Compound	Symmetry	Case	Functional	Length of lattice vector a [angstrom]	Unit-cell parameter c [angstrom]	Calculated density [g cm⁻³]	Average nearest-neighbor distance ⟨d<sub>NN</sub>⟩ [angstrom]	Smallest first-neighbour distance of iron [angstrom]	Distance from Fe to its farthest first-shell neighbor [angstrom]	measured
Sr<sub>2</sub>FeO<sub>3</sub>Cl	#129	+3% uniaxial deformation along [110]	DFT (PBEsol)	3.930	14.12	4.794	2.244	1.892	1.987	unstrained Sr2FeO3Cl (P4/nmm): a = 3.92, c = 14.297 Å